LaNiAl4 (Cmcm), compare: mixture; PBEsol against the same mixture; energy in PBEsol above the mixture of its competing phases 7 meV per atom
KBrO3 (R3m), compare: mixture; PBEsol against the same mixture; energy in PBEsol above the mixture of its competing phases 10 meV per atom
BaGe(BO3)2 (R-3), compare: mixture; PBEsol against the same mixture; energy in PBEsol above the mixture of its competing phases 41 meV per atom
ScTiPt2 (Fm-3m), compare: mixture; PBEsol against the same mixture; energy in PBEsol above the mixture of its competing phases 119 meV per atom
TiPdSb (F-43m), compare: mixture; PBEsol against the same mixture; energy in PBEsol above the mixture of its competing phases 97 meV per atom
NbBe2B2 (I4/mmm), compare: mixture; PBEsol against the same mixture; energy in PBEsol above the mixture of its competing phases 5 meV per atom
PtS-type PtO, compare: mixture; PBEsol against the same mixture; energy in PBEsol above the mixture of its competing phases 174 meV per atom
ScCoSi2 (Cmcm), compare: mixture; PBEsol against the same mixture; energy in PBEsol above the mixture of its competing phases 67 meV per atom
LiV2ReO9 (P4/n), compare: mixture; PBEsol against the same mixture; energy in PBEsol above the mixture of its competing phases 35 meV per atom
K2CaRhSi (P4/nmm), compare: mixture; PBEsol against the same mixture; energy in PBEsol above the mixture of its competing phases 52 meV per atom